AuNa3K2O4 (space group C2/m, monoclinic), neutral native potassium interstitial (K_i), 30 atoms per supercell, pure elements as reference
functional: PBEsol
formation energy E_f: 1.66 eV

Zn3MgSe3Te (space group P3m1, trigonal), neutral tellurium antisite on the selenium site (Te_Se) (next to 1 Mg and 3 Zn), 32 atoms per supercell, pure elements as reference
functional: PBEsol
formation energy E_f: 0.59 eV

Al2Ga2P3Sb (space group Pm, monoclinic), substitutional tellurium on the antimony site (Te_Sb), 1/4 substitution
functional: WC
remark: doubtful: it includes the strain energy of another functional's geometry
substitution energy E_sub: 0.34 eV

HgIn4Se3 (space group Pmn21, orthorhombic)
functional: PET-OMat-S (machine-learned potential)
arithmetic mean of the Voigt and Reuss shear moduli: 4.95 GPa
Young's modulus (Voigt–Reuss–Hill average): 13.92 GPa
Poisson's ratio νH in the Hill approximation: 0.407
longitudinal sound speed in the polycrystalline material: 2.426 km/s
aggregate shear-wave velocity VS: 0.961 km/s
Debye temperature ΘD from the average sound velocity: 99.36 K